Simulation summary

Within PET-MAD-S 1.6 (machine-learned potential), CsRb3Te2Cl8Br4 (space group P-4m2) is found to have a V/N of 32.7 A^3/atom.
La substituting for Y (8-fold site) in Y5Si3 (space group P63/mcm) (1 in 20) was studied in HSE06, where its density of electronic states g(E) within roughly 0.4 eV on either side of the Fermi level equals 0.446 states/eV per atom.